When the (10-10) surface of TaCrN (tantalum chromium nitride) (space group P31m, #157) (17.5 Å thick) is calculated with LDA, the work function is 3.93 eV.

When MgZrSi2O7 (space group C2, #5) is calculated with HSE06, the calculated widest gap near the Fermi level is 6.322 eV and the calculated gap between filled and empty levels is 6.322 eV.

We ran LDA on a neutral In vacancy (11-fold site) in ScCoIn5 (space group P4/mmm) (28-atom cell) and found that its density of states within about 0.4 eV of the Fermi level is 0.497 states/eV per atom.

We ran PBEsol on the Mn-Fe-Al compound MnFe4Al3 (space group P4/mmm, #123) (remark: doubtful) and found that its density of states within about 0.2 eV of the Fermi level is 1.047 states/eV per atom and its spin polarisation near the Fermi level is -6.68 %.

When Se substituting for S (site 2 of 2) in a sheet of W3MoS4Te4 (1 in 12) is calculated with PBEsol, the ionization energy is 5.06 eV.

When Cu_Zn in La-Pt-Zn compound LaPt4Zn (space group Cmmm, #65) (1 in every 6 substituted) is calculated with PBEsol, the substitution energy is 0.73 eV.

When Xe_i^0 in MnCr2GeSe6 (space group R3, #146) (supercell size: 30 atoms) is calculated with optPBE-vdW, the density of states within about 0.4 eV of the Fermi level is 0.458 states/eV per atom, the spin polarisation near the Fermi level is 22.32 %, the net spin moment of the cell is 28.29 μB and the largest spin moment on one atom is 3.919 μB.

We ran r²SCAN on B_i^0 in SrRu2P2 (strontium ruthenium phosphide) (space group I4/mmm, #139) (supercell size: 25 atoms, reference: pure elements) and found that its defect formation energy is 1.33 eV.

We ran DD-RSH-CAM on F substituting for O (2-fold site) in CaP2O4H4 (space group C2/c) (1 in 16) and found that its calculated gap between filled and empty levels is 5.266 eV, its net spin moment of the cell is 1 μB and its largest spin moment on one atom is 0.243 μB.

We ran r²SCAN on the (110) surface of Zr2CoNiSb2 (zirconium cobalt nickel antimonide) (space group I-42d, #122) (6.4 Å thick) and found that its density of states within about 0.2 eV of the Fermi level is 0.487 states/eV per atom.

We ran HSE06 on Hg substituting for Cu in ScCuSnS3 (space group P21/m) (1 in 6) and found that its calculated widest gap near the Fermi level is 0.624 eV and its calculated gap between filled and empty levels is 0.000 eV.

We ran PET-OMat-S (machine-learned potential) on V_As^0 (site 1 of 2) in ordered GaAs0.4Sb0.6 (space group Cm, #8) (supercell size: 30 atoms, reference: pure elements) (remark: doubtful: a label or description may not fit the structure that was computed) and found that its defect formation energy is 2.58 eV.

We ran PBEsol on Ca3PbCu4As4F4 (space group I4mm) and found that its density of states within about 0.4 eV of the Fermi level is 0.382 states/eV per atom and its highest zone-centre vibration of the computed cell is 379.6 cm⁻¹.

When the Co-Sn compound Co3Sn4 (space group R-3m, #166) is calculated with LDA, the calculated band gap is 0.00 eV.

When the (100) surface of Ni-Zn compound Ni4Zn (space group I4/m, #87) (8.3 Å thick) is calculated with PBEsol, the surface energy is 2.53 J/m2.

We ran rVV10 on Sn substituting for Te in 1T-NbTe2 (space group P-3m1) (12.5% Sn) and found that its density of states within about 0.4 eV of the Fermi level is 0.707 states/eV per atom.

When B_i^0 in VW4O12 (vanadium tungsten oxide) (space group I4/mmm, #139) (supercell size: 34 atoms, reference: pure elements) is calculated with r²SCAN, the defect formation energy is 5.40 eV.

We ran LDA on the (110) surface of Mg-Sc-Al compound MgSc4Al5 (space group P4/mmm, #123) (8.9 Å thick) (remark: doubtful: it includes the strain energy of another functional's geometry) and found that its surface energy is 1.34 J/m2.

We ran r2SCAN-L on MgSc2Br6 (magnesium scandium bromide) (space group C2/m, #12) and found that its density of states within about 0.4 eV of the Fermi level is 0.513 states/eV per atom.

When the (010) surface of Rb2LiAs (rubidium lithium arsenide) (space group Cmcm, #63) (20.5 Å thick) is calculated with rMS-RPBEl (remark: doubtful: the gap is so narrow that the bands may be crossed or inverted), the calculated band gap is 0.14 eV.

We ran WC on La_Ba in BaAg2Sb2 (barium silver antimonide) (space group Cmme, #67) (1 in every 6 substituted) and found that its density of states within about 0.4 eV of the Fermi level is 0.278 states/eV per atom.

When Zn_Mg^0 (next to 3 Mg, 1 Sn and 12 Zn) in Mg-Zn-Sn compound Mg3Zn8Sn (space group P3m1, #156) (supercell size: 36 atoms) is calculated with r2SCAN+D3(BJ), the density of states within about 0.4 eV of the Fermi level is 0.263 states/eV per atom.

We ran HSE06 on Y2IrSi (space group C2) and found that its density of states within about 0.4 eV of the Fermi level is 0.531 states/eV per atom.

We ran HISS on the (110) surface of Hf-Au compound Hf2Au3 (space group I4/mmm, #139) (9.8 Å thick) and found that its calculated band gap is 0.00 eV.